Crystal & System & Theory & Remark & Result \\
\hline
AlF$_2$(CH$_3$CH(CH$_2$)CH$_3$) adsorbed on Al-terminated D0₂₃-ZrAl$_3$(110) & - & rev-vdW-DF2 & - & minimum Al-Al bond length between adsorbate and surface 2.83 Å; shortest adsorbate-to-substrate Al–Zr bond distance 2.96 Å; shortest adsorbate-to-substrate F–Al bond distance 1.87 Å; internal Al-C bond length of the adsorbate 1.98 Å; C–C bond distance in the adsorbate 1.53 Å; length of the longest Al-F bond within the adsorbed species 1.86 Å \\
AlCl2 adsorbed on the (10-11) facet of Ni2Al3 with Al as the terminating layer & - & rev-vdW-DF2 & - & minimum Al-Al bond length between adsorbate and surface 2.62 Å; shortest adsorbate-to-substrate Cl–Al bond distance 2.37 Å; length of the longest Al-Cl bond within the adsorbed species 2.39 Å \\
AlCl3 adsorbed on Al/Rh-terminated RhAl(110) precovered with 15.8 Al per nm² & 1.01 nm² cell & rev-vdW-DF2 & the surface itself rearranges & minimum Al-Al bond length between adsorbate and surface 2.61 Å; shortest adsorbate-to-substrate Cl–Al bond distance 2.35 Å; length of the longest Al-Cl bond within the adsorbed species 2.33 Å \\